AlIn3P3Sb (Pm, no. 6), Bi-for-Sb substitution, substituted fraction x = 1/4 by BLYP+D3 (remark: doubtful: it includes the strain energy of another functional's geometry) → energy of substitution 0.5 eV
zinc-blende gallium(III) arsenide (F-43m, no. 216), Ru-for-Ga substitution, substituted fraction x = 1/16 by r²SCAN → energy of substitution 2.3 eV
GaIn3N5Sc (Imm2, no. 44), Al-for-In substitution (site 1 of 3), substituted fraction x = 1/15 by r2SCAN+rVV10 → energy of substitution -2.8 eV
NiTi3 (Pm-3n, no. 223), Hf-for-Ti substitution, substituted fraction x = 1/24 by HSE (remark: doubtful: it includes the strain energy of another functional's geometry) → energy of substitution 0.3 eV
La3Ru (Pnma, no. 62), Fe-for-Ru substitution, substituted fraction x = 1/8 by optB86b-vdW (remark: doubtful: it includes the strain energy of another functional's geometry) → energy of substitution 0.9 eV
Cu3O4Sr (Pm-3n, no. 223), In-for-Cu substitution, substituted fraction x = 1/12 by GGA-PBEsol → energy of substitution -1.2 eV
AlB6N7 (C2, no. 5), Si-for-B substitution (site 3 of 3), substituted fraction x = 1/24 by r²SCAN → energy of substitution 4.0 eV
AlIr2SrTa (I-4m2, no. 119), Zn-for-Al substitution, substituted fraction x = 1/5 by HSE (remark: doubtful: it includes the strain energy of another functional's geometry) → energy of substitution 1.1 eV